Computed values

| crystal | case | theory | shortest Ag-Mo distance [Å] | shortest Ag-Ag distance [Å] | Bader charge of the Ag solute [e] | expansion normal to the boundary, relative to the clean one [Å] |
|---|---|---|---|---|---|---|
| bcc Mo Σ3(110) twist GB with Ag solute | substitutional solute on the Mo site, 4.75 atoms nm⁻² | DFT-r2SCAN | 2.72 | 2.73 | -0.49 | 0.04 |